Ca2PdIrIn [Pmmm] by PET-OMat-S (machine-learned potential) => energy measured from that of the Pmmn ordering with an unlike-pair fraction of 0% -2.195 meV/atom